Calculated properties

crystal & symmetry & method & remark & ΔE_mix vs. R3m MoS2 and R3m MoSe2 [meV per atom] \\
\hline
ordered MoSe0.5S1.5 & Cm & PBE+D3(BJ) & - & 1.130 \\
MoSeS & Pm & PBE & doubtful: it includes the strain energy of another functional's geometry & -2.382 \\